HSE gives a Bi-for-Ta substitution (Bi_Ta) in amorphous Ta₂O₅ (mean over sites) (remark: this method missed its lab check; a learned potential made the glass) an E_vert(-1→0) referenced to the valence band maximum of 0.45 eV.

HSE predicts that the Ni interstitial (Niᵢ) in amorphous La₂O₃ (mean over sites) (remark: this method missed its lab check; a learned potential made the glass; only 1 of 5 sites gave a value) has an E_vert(+4→+3) referenced to the valence band maximum of 3.57 eV and an unrelaxed charge transition level, energy below E_CBM, +4 → +3 in the +4 geometry of 1.05 eV.

HSE gives a Ni-for-Si substitution (Ni_Si) in amorphous SiO₂ (mean over sites) (remark: this method missed its lab check; a learned potential made the glass; HSE06 spreads holes too much in silica; often inside a band) an E_vert(0→+1) referenced to the valence band maximum of -0.27 eV and an unrelaxed charge transition level, energy below E_CBM, 0 → +1 in the 0 geometry of 7.77 eV.

HSE gives the Au interstitial (Auᵢ) in amorphous LaAlO₃ (mean over sites) (remark: this method missed its lab check; a learned potential made the glass; only 3 of 6 sites gave a value) an E_vert(+3→+2) referenced to the valence band maximum of 3.44 eV and an unrelaxed charge transition level, energy below E_CBM, +3 → +2 in the +3 geometry of 1.82 eV.

HSE predicts that a Ni-for-Si substitution (Ni_Si) in amorphous SiN₁.₃₃₃ (mean over sites) (remark: this method missed its lab check in oxides; a learned potential made the glass; often inside a band) has an E_vert(-2→-3) referenced to the valence band maximum of 4.78 eV and an unrelaxed charge transition level, energy below E_CBM, -2 → -3 in the -2 geometry of -0.61 eV.

HSE predicts that the Ag interstitial (Agᵢ) in amorphous HfSiO₄ (mean over sites) (remark: this method missed its lab check; a learned potential made the glass; only 3 of 6 sites gave a value) has an E_vert(+2→+1) referenced to the valence band maximum of 2.01 eV and an unrelaxed charge transition level, energy below E_CBM, +2 → +1 in the +2 geometry of 3.98 eV.

HSE predicts that the C interstitial (Cᵢ) in amorphous TiO₂ (mean over sites) (remark: this method missed its lab check; a learned potential made the glass; only 3 of 6 sites gave a value) has an E_vert(+1→+2) referenced to the valence band maximum of 2.51 eV, an unrelaxed charge transition level, energy below E_CBM, +1 → +2 in the +1 geometry of 1.74 eV, an E_vert(0→+1) referenced to the valence band maximum of 1.83 eV and an unrelaxed charge transition level, energy below E_CBM, 0 → +1 in the 0 geometry of 2.42 eV.

HSE gives the Ag interstitial (Agᵢ) in amorphous HfO₂ (mean over sites) (remark: this method missed its lab check; a learned potential made the glass; only 1 of 6 sites gave a value) an E_vert(+3→+2) referenced to the valence band maximum of 2.46 eV and an unrelaxed charge transition level, energy below E_CBM, +3 → +2 in the +3 geometry of 2.97 eV.

HSE gives a Co-for-Zr substitution (Co_Zr) in amorphous ZrO₂ (mean over sites) (remark: this method missed its lab check; a learned potential made the glass) an E_vert(-1→0) referenced to the valence band maximum of 0.08 eV and an unrelaxed charge transition level, energy below E_CBM, -1 → 0 in the -1 geometry of 5.07 eV.

HSE predicts that an Ag-for-Si substitution (Ag_Si) in amorphous Si₂N₂O (mean over sites) (remark: this method missed its lab check in oxides; a learned potential made the glass; only 2 of 6 sites gave a value) has an E_vert(0→-1) referenced to the valence band maximum of 3.45 eV and an unrelaxed charge transition level, energy below E_CBM, 0 → -1 in the 0 geometry of 1.25 eV.

HSE gives a Cr-for-Al substitution (Cr_Al) in amorphous Al₂O₃ (mean over sites) (remark: this method missed its lab check; a learned potential made the glass; often inside a band) an E_vert(0→+1) referenced to the valence band maximum of -0.09 eV, an unrelaxed charge transition level, energy below E_CBM, 0 → +1 in the 0 geometry of 5.55 eV, an E_vert(0→-1) referenced to the valence band maximum of 5.53 eV and an unrelaxed charge transition level, energy below E_CBM, 0 → -1 in the 0 geometry of -0.09 eV.